Computed values

We ran WC on Ti2VCu3 [P3m1] and found that its theoretical band gap is 0.0 eV.
We ran DFT-PBE on ordered Mg0.375Cd0.125Zn0.5O [Pm] (biaxially strained by +1.5% in the (001) plane) and found that its theoretical band gap is 1.3 eV.